First-principles data

Compound, System, Functional, Remark, Result
(0001)-oriented α-Al2O3 with a hydroxylated surface (15.3 bridging OH sites/nm²), "band of the O-H stretch of weakly hydrogen-bonded OH bonded to two Al (one mode per cell) at the reacting site after the step O-H* + MoOCl4 → O-MoOCl3* + HCl, simulation cell of 1.4 nm²", PBEsol, the product may have lower forms, ⟨d⟩ of the stretching bonds 0.980 Å
bare (111)-oriented Rh, "band of the antisymmetric Ti-Cl stretch of Cl bonded to Rh and Ti (one mode per cell) at the reacting site after the step TiCl3* → TiCl2* + Cl* (earlier: TiCl4 dissociates at its bond to Cl), simulation cell of 1.0 nm²", rev-vdW-DF2, the product may have lower forms, ⟨d⟩ of the stretching bonds 2.323 Å
α-cristobalite SiO2(101) with 4.9 single silanols per nm², "band of the antisymmetric C-H stretch of CH3 bonded to Si (6 modes per cell) at the reacting site before the step O-SiMe3* + AlCl3 → O-AlCl2* + SiMe3Cl (earlier: SiMe3(NMe2) binds at O-H and loses NMe2 as HNMe2), 1.6 nm² cell", r2SCAN+rVV10, -, ⟨d⟩ of the stretching bonds 1.095 Å; bond-projected interatomic force constant in Cartesian coordinates 30.0 eV/Å²
2×1-reconstructed (100) face of silicon with each row consisting of identically oriented NH2–Si–Si–H dimers, "band of the symmetric C-H stretch of CH3 bonded to C (3 modes per cell) at the reacting site after the step N-H* + Hf(NEtMe)4 → N-Hf(NEtMe)3* + HNEtMe, simulation cell of 1.2 nm²", r2SCAN+rVV10, the product may have lower forms, ⟨d⟩ of the stretching bonds 1.094 Å; bond-projected interatomic force constant in Cartesian coordinates 29.5 eV/Å²